{"formula": "orthorhombic YHfNO2", "sg": "I212121, #24", "xc": "hybrid DFT (HSE06)", "formation energy [eV/atom]": -3.01}
{"formula": "orthorhombic Y2Rh2In", "sg": "Immm, #71", "xc": "r2SCAN+D3(BJ)", "formation energy [eV/atom]": -0.86}
{"formula": "monoclinic Sc2BiS4", "sg": "C2/m, #12", "xc": "hybrid DFT (HSE06)", "formation energy [eV/atom]": -1.51}
{"formula": "rhombohedral MgSnSbBi", "sg": "R3m, #160", "xc": "hybrid DFT (HSE06)", "remark": "doubtful: it includes the strain energy of another functional's geometry", "formation energy [eV/atom]": -0.05}
{"formula": "tetragonal ZnGa2SiAs4", "sg": "I-42m, #121", "xc": "RPA@r2SCAN", "formation energy [eV/atom]": -0.36}
{"formula": "tetragonal BeZn2HgTe4", "sg": "P-42m, #111", "xc": "DFT-PBEsol", "formation energy [eV/atom]": -0.30}
{"formula": "tetragonal Sc2NbZn", "sg": "P4/mmm, #123", "xc": "hybrid DFT (HSE06)", "formation energy [eV/atom]": -0.11}
{"formula": "ZnSnO3", "sg": "Amm2", "xc": "DFT (r2SCAN)", "formation energy [eV/atom]": -1.46}
{"formula": "Ru2IrSi3", "sg": "P4/mmm", "xc": "RPA@r2SCAN", "formation energy [eV/atom]": -0.45}
{"formula": "rhombohedral AgYSSe", "sg": "R3m, #160", "xc": "TPSS", "formation energy [eV/atom]": -1.28}
{"formula": "monoclinic SrPb2Br5Cl", "sg": "Cm, #8", "xc": "MS1", "remark": "doubtful: it includes the strain energy of another functional's geometry", "formation energy [eV/atom]": -1.45}
{"formula": "tetragonal ScPt2Zn", "sg": "P4/mmm, #123", "xc": "hybrid DFT (HSE06)", "formation energy [eV/atom]": -1.13}